DFT results

the aqueous [Sn(C₃H₂O₄)(OH)]⁻ ion (distorted trigonal pyramidal, singlet, ligand bound by 2 carboxyl O; ligand, in any protonation state: malonate) was studied in ωB97M-V/SMD//B3LYP-D4 with no outer waters, where its intrinsic atomic orbital charge on Sn equals 1.10 e, its intrinsic atomic orbital charge on the malonate ligand equals -1.49 e, its intrinsic atomic orbital charge on the hydroxide ligand equals -0.62 e and its intrinsic atomic orbital charge on the most positive H equals 0.380 e.